formula; space group; case; method; remark; result
monoclinic CdZn2Te3; Cc; -; SevenNet-l3i5+D3(BJ) (machine-learned potential); -; bulk modulus 46 GPa
rhombohedral MgCd2Zn3O6; R3; -; PBEsol; without LO-TO splitting; highest zone-center phonon frequency 561 cm-1
trigonal Mg3CdZn2O6; P3m1; -; r2SCAN; -; formation energy -2.19 eV/atom
monoclinic Zn3Sn3Sb4P2; Cm; -; MACE-MPA-0 (machine-learned potential); -; volume 28.7 Å³/atom
tetragonal Rh2ZnSi; P4/mmm; lattice fixed to that of Rh2ZnAl; SCAN; -; "density of states within about 0.2 eV of the Fermi level 0.322 states/eV per atom; mean Fermi velocity 4.908 10⁵ m/s"
tetragonal ordered Ca5Mg0.5Cd0.5; I4/mmm; -; LDA; -; "density of states within about 0.4 eV of the Fermi level 1.034 states/eV per atom; highest zone-centre vibration of the computed cell 222.7 cm⁻¹; energy of mixing from Ca5Mg and Ca5Cd in the P4/mmm structure 1.508 meV/atom"
cubic Ba4O3; P-43m; (111) in-plane biaxial strain of +2.4%; HSE06; -; theoretical band gap 0.42 eV
triclinic Rb3ZnF6; P-1; lattice fixed to that of K3ZnF6; PBEsol; -; "mean distance to the nearest neighbour 2.137 Å; mean distance from the Rb site to its 6 nearest neighbours 2.706 Å"
tetragonal MgNb2Ni3; P4/mmm; -; r2SCAN; -; volume 13.9 Å³/atom
rhombohedral Y2In2S; R-3m; (0001) in-plane biaxial strain of +2%; PBEsol; -; "density of states within about 0.2 eV of the Fermi level 0.630 states/eV per atom; energy relative to the unstrained cell 5.292 meV/atom; mean in-plane stress, positive in tension 1.604 GPa"
rhombohedral PdMnO2; R-3m; -; HSE06; doubtful: the run may have ended in a false, metastable or unconverged electronic or spin state; theoretical band gap 0.00 eV
hexagonal YHf2B6; P6/mmm; -; HSE06; doubtful: it includes the strain energy of another functional's geometry; formation energy -0.92 eV/atom
tetragonal Ti8NbVCo2; I4/mmm; (001) in-plane biaxial strain of +2%; HSE06; -; density of states within about 0.4 eV of the Fermi level 1.127 states/eV per atom
ZnTe; -; (001) in-plane biaxial strain of -1%; bond-order (force field); -; "energy relative to the unstrained cell 1.188 meV/atom; mean in-plane stress, positive in tension -0.704 GPa"
orthorhombic Rb2PdO2; Cmc21; -; MACE-MPA-0 (machine-learned potential); without LO-TO splitting; highest zone-center phonon frequency 402 cm-1
cubic ScZn2; Fd-3m; -; r2SCAN+D3(BJ)-ATM; -; volume 16.3 Å³/atom